DFT results

| Formula | Space group | System | Method | Remark | Result |
|---|---|---|---|---|---|
| Ga2O3 with an amorphous structure | - | O atom (bonded to 3 Ga; 3.83 Å from the defect) at an O vacancy (charge +2; the missing O was bonded to 3 Ga; nearest metals Ga at 2.6 Å, Ga at 2.8 Å, Ga at 2.8 Å, Ga at 3.0 Å and Ga at 3.2 Å) | DFT-r2SCAN | not checked against measurements; a learned potential made the glass; without the cell's charged background, about 0.2 eV higher per unit of positive charge; with the core hole its sign may differ | O 1s BE shift (initial state only) vs. mean O BE of the defect-free film -0.07 eV; initial-state ΔBE(O 1s) vs. the same atom without the defect 0.06 eV |
| tetragonal Hf2PdH2 | I4/mmm, tetragonal | r2SCAN-optimized geometry | DFT-HSE06 | - | a-axis ρ₀λ figure of merit in the constant-mean-free-path approximation 9.08 ×10⁻¹⁶ Ω m²; resistivity–mean free path product for transport along c, constant-λ approximation 8.37 ×10⁻¹⁶ Ω m²; ρλ product (constant mean free path, from the direction-averaged conductivity) 8.83 ×10⁻¹⁶ Ω m² |
| cyclo[CCHCHCHCHCH] ligand loss from Ti(cyclo[CCHCHCHCHCH])(C6H6)* to give Ti(C6H6)* and cyclo[CCHCHCHCHCH]* on N/Ti-terminated TiN(100) | - | - | harmonic transition-state theory on RPBE//rev-vdW-DF2 | - | log10(kf/s⁻¹) at 200 °C 5.1; log10(kf/s⁻¹) at 300 °C 6.5; log10(kf/s⁻¹) at 400 °C 7.5; log10 kb (s⁻¹ per site, unit coverages) at 300 °C 9.2 |
| InGaZnO4 with an amorphous structure | - | In atom (neighbours O at 2.14, 2.17, 2.18, 2.22, 2.28 and 2.36 Å; nearest metal Zn at 3.12 Å; 5.7 Å from the defect) at an O vacancy (charge +1; the missing O was bonded to 3 In and 1 Ga; nearest metals In at 2.0 Å, In at 2.1 Å, In at 2.4 Å, Ga at 2.4 Å and Ga at 2.9 Å) | HSE06 on r2SCAN geometries | a learned potential made the glass; this form is never the stable one in HSE06 | local s spin magnetization inside the PAW sphere 0.003 electrons; l = 1 projected spin population in the atom's PAW augmentation sphere 0.002 electrons; spin-up minus spin-down d occupation in the atom's PAW sphere 0.001 electrons |
| amorphous AlF3 model | - | reaction Al* + 3 F* + 2 SiCl4(g) → Al vacancy + AlFCl2(g) + 2 SiFCl3(g) at a top Al atom (originally bonded to 5 F), 1.39 nm² supercell | ωB97M-V//r2SCAN+rVV10 | r2SCAN+rVV10 missed its lab check on which materials etch; one site of one small amorphous model | energy change of the overall reaction per etched atom 3.59 eV |
| free-standing (011) slab of polar orthorhombic (Pca21) HfO2 with 8 cation layers | - | P ∥ c, 3 H2O(ads) per face, 37 Å² cell | LDA on r2SCAN+rVV10 geometries | not checked against measurements; sensitive to the arrangement of H | E_vac(P+ face) − E_vac(P− face) -2.26 eV |
| wurtzite AgI, 180° domain wall, (31-40) wall plane | - | stepped IDB* (a kink each 3½ cells), propagating through movement of those kinks | DFT-PBEsol | not checked against measurements | change in polarization across the domain wall 44.3 μC/cm² |
| cubic carbon | Fd-3m, cubic | (111) coherent twin boundary, normal strain of +3% across the plane (positive = tensile), σ⊥ held at the resulting value and its work included, one per 36 Å in a periodic cell | HSE06 on r2SCAN geometries | not checked against measurements; a shift away from the gap comes only from the repetition | calculated bandgap narrowing -0.061 eV; ΔE_VBM (E_VBM minus that of the perfect crystal) -0.005 eV; E_CBM − E_CBM(perfect crystal) 0.057 eV |
| dissociation of adsorbed RhCl2 into adsorbed RhCl and Cl on the Al/Rh-terminated RhAl(110) surface | - | - | rev-vdW-DF2 | - | length of the breaking Rh-Cl bond in the transition state 2.99 angstrom; imaginary frequency of the transition state (magnitude, rigid slab) 68 cm^-1; net Bader charge of the adsorbate at the transition state -1.77 e; change in forward activation energy on including zero-point energy -0.02 eV |
| methylated amorphous SiO2 as a model for SiOCH, with 2.8 Si–CH3 nm⁻² and 1.4 OH nm⁻² | - | dicarbonyl(cyclopentadienyl)cobalt adsorbed on a full inhibitor layer of bis(dimethylamino)dimethylsilane (bound by SiMe2(NMe2)2 + H* → SiC4H12N* + C2H7N; 0.7 per nm²), surface cell area 1.45 nm², p = 10 Pa | transition-state theory on optB88-vdW//r2SCAN+rVV10 | not checked against measurements; one patch of a glass that a learned potential made; the slab may have a lower form; with estimated vibrations | log10 θeq of the intact molecule at 250 °C, neglecting reactions -6.9 |
| clean RuAl(110) surface after uptake of 1.0 H atoms/nm² | - | 1.00 nm² supercell | r2SCAN+rVV10 | r2SCAN+rVV10's magnetism here may be an artefact | mean net atomic charge (Bader) of added H with 2 Ru neighbours -0.39 e; mean H-Ru bond length for added H bonded to 2 Ru 1.793 angstrom |
| single Mo adatom on Ta(110) with 0.25 ML Ni substituted into the top layer | - | - | DFT-PBEsol | not checked against measurements; the added element's arrangement is assumed | Ed (hopping, easiest direction) 1.615 eV; energy barrier for the exchange mechanism with a surface atom 0.265 eV |